Calculated properties

## vacuum-separated ZrO2 (-111) slab containing 5 cation layers and constructed from the monoclinic structure (space group P21/c), 44 Å² surface cell, 3 NH3 added to each of the top and bottom faces
one-shot HSE06 on r²SCAN+rVV10 orbitals and geometries results
remark: not checked against measurements
surface energy (mean of both faces, relative to the crystal and free NH3 at 0 K): 0.28 J/m²
energy relative to the bulk monoclinic (P21/c) phase and free NH3 at 0 K: 78.8 meV per cation
energy change from the bare film (per NH3 taken up, negative if favorable): -0.701 eV

## amorphous InGaZnO4 with an areal OH density of 6.9 groups/nm², reaction O-H* + O-MoF5* → (O)2MoF4* + HF (later ligand exchange; following O-H* + MoF6 → O-MoF5* + HF; the grafted Mo is bonded to one O and one OH of the surface), in-plane supercell area 1.16 nm²
rev-vdW-DF2//r²SCAN+rVV10 results
remark: not checked against measurements; one patch of a glass that a learned potential made
reaction energy (to the separated products): 0.89 eV
reaction energy (to the separated products, at the best site found): 0.50 eV
reaction energy (to the adsorbed products, before desorption): 0.51 eV
desorption energy of the gaseous product: 0.38 eV

## decomposition of surface-bound CH2OH to surface-bound CH2 and OH on silicon-terminated Mo5Si3(110)
harmonic transition-state theory on optB88-vdW//rev-vdW-DF2 results
remark: the same calculation in rev-vdW-DF2 missed its lab check on barriers
log10 of the forward rate constant in s⁻¹ (200 °C): 8.4
log10 of the forward rate constant in s⁻¹ (300 °C): 9.2
log10 of the forward rate constant in s⁻¹ (400 °C): 9.7
log10 of the backward rate constant in s⁻¹ (300 °C, per site at unit coverages): -2.4

## alpha-quartz SiO2, N_O-Cu_i, ground-state structure at each charge state q
HSE06 results
remark: not checked against measurements
relaxation volume (charge 0): 18.2 Å³
slope of the formation energy with tensile biaxial strain in the (001) plane (charge 0): -78 meV/%
slope of the formation energy with tensile strain under uniaxial stress along [100] (charge 0, minimum over orientations): -41 meV/%
slope of the formation energy with tensile strain under uniaxial stress along [100] (charge 0, maximum over orientations): -34 meV/%

## SiH4 adsorbate on the CoSi(100) slab with mixed Co–Si termination and a pre-existing Co adlayer of 20.5 atoms/nm², slab cell with a surface area of 1.17 nm²
optB88-vdW//rev-vdW-DF2 results
remark: the same calculation in rev-vdW-DF2 missed its lab check on clean surfaces; it may split as it lands
adsorption energy (negative if bound): -1.60 eV

## gas-phase reaction GaMe2(iPr-amd) → GaMe2 + iPr-amd, iPr-amd: N,N'-diisopropylacetamidinato
a collision-limit estimate on ωB97M(2)//PBE0-D3(BJ) results
remark: not checked against measurements
log10 of an upper bound on the high-pressure rate constant in s⁻¹ (200 °C): -26.7
log10 of an upper bound on the high-pressure rate constant in s⁻¹ (300 °C): -18.5
log10 of an upper bound on the high-pressure rate constant in s⁻¹ (400 °C): -12.7

## alpha-quartz GeO2 [P3121], N on O's site, charge +1, spin 1, about C1 symmetry, nucleus: O with 2 Ge at 1.72 to 1.77 Å, 2.79 Å from the atom with the most spin
DD-PBE0 on HSE06 geometries results
remark: a lower, rearranged state exists
isotropic ¹⁷O hyperfine coupling a: -3.62 MHz
axial ¹⁷O hyperfine coupling b (A∥ = a + 2b): -3.61 MHz
quadrupole coupling eQVzz/h of ¹⁷O: -7.59 MHz
net spin on the atom (in its Voronoi cell): 0.036 electrons

## a-TiO2 slab with 4.1 surface OH per nm², MoO2Cl2 adsorbed on a full inhibitor layer of butylphosphonic acid (bound by BuPO3H2 + OH* → PC4H10O3* + H2O; 3.4 per nm²), less one molecule per cell,, 1.46 nm² slab cell, gas phase at 10 Pa
transition-state theory on r²SCAN+rVV10 results
remark: not checked against measurements; one patch of a glass that a learned potential made; the reference layer relaxed to a lower form; with estimated vibrations
log10 of the equilibrium fractional coverage by the intact molecule, ignoring reactions (400 °C): -7.3